formula; space group; system; method; remark; result
Sn3Si4C3; P1; -; r²SCAN+SOC; -; density of states N(E) averaged over approximately EF ± 0.4 eV 0.179 states/eV per atom
Cd₅S₃Se₂; C2; cadmium-site copper (CuCd) (site 1 of 3), 1 of 15 replaced; M11; -; "calculated energy gap between occupied and unoccupied states 5.734 eV; net magnetic moment of the simulation cell (spin only) 1 μ_B; maximum local spin moment 0.696 μ_B"
Cs₂LuAgF₆; Fm3̄m; (110)-oriented surface, 12.9 Å thick; HSE06; -; CBM depth below vacuum 2.69 eV
Sn₂Ge₅Si₉; P1; neutral tin monovacancy (VSn) (next to 1 Ge and 3 Si), 32-atom supercell, elemental reference states; optB88-vdW; doubtful: it includes the strain energy of another functional's geometry; formation energy E_f 0.93 eV
Ta₂Pt₄Ni₃; -; (001) slab, ≈8-Å-thick layer, indices in the ordered crystal's lattice basis; PBEsol; -; workfunction 4.97 eV
InAl₄P₄As; Imm2; -; MACE-MPA-0 (machine-learned potential); -; "polycrystalline shear modulus in the Voigt-Reuss-Hill approximation 39.26 GPa; modulus of elasticity (Hill average) 102.4 GPa; polycrystalline Poisson's ratio ν (Hill average) 0.304; Vickers hardness (empirical model) 5.928 GPa; isotropic aggregate VP 6.656 km s⁻¹; transverse wave speed cT in a polycrystalline solid 3.531 km s⁻¹"
YHfN₂; R3̄m; -; PBEsol; -; ΘD (elastic) 581.5 K
MnSnSe₄; C2/m; neutral selenium monovacancy (VSe) (next to 2 Mn and 1 Sn), 36-atom supercell, elemental reference states; r2SCAN; doubtful: it includes the strain energy of another functional's geometry; formation energy E_f 0.68 eV
InAt₃; C2/m; indium-site magnesium (MgIn), 1 of 8 replaced; HSE06+D3(BJ); -; energy of substitution -0.44 eV
ZrV₂SnSe₈; C2; -; HSE06+D3(BJ); doubtful: the cells may differ in a second way, such as a distortion that only some of them made, so their differences needn't come from the stated change; calculated E_gap 0.00 eV
SrAu₂ZnGa; I4̄m2; -; HSE06; doubtful: it includes the strain energy of another functional's geometry; ΔEf -0.54 eV atom⁻¹
Co₃IrAlGa₃; Pmmm; -; PET-OMat-S (machine-learned potential); -; mean atomic volume 12.6 Å^3/atom
Zn₅SeTe₄; I4̄m2; (100)-oriented surface, 6.4 Å thick; LDA; -; calculated E_gap 1.66 eV
Ta₃W₂Mo; P4/mmm; -; SCAN+rVV10; doubtful: it includes the strain energy of another functional's geometry; ΔEf -0.13 eV atom⁻¹
Mg₂NiO₃; P3̄m1; (112̄0)-oriented surface, 8.9 Å thick; r2SCAN; -; calculated E_gap 0.81 eV
HfRhNiZn; I4̄m2; (100)-oriented surface, 8.1 Å thick; r2SCAN; -; workfunction 4.29 eV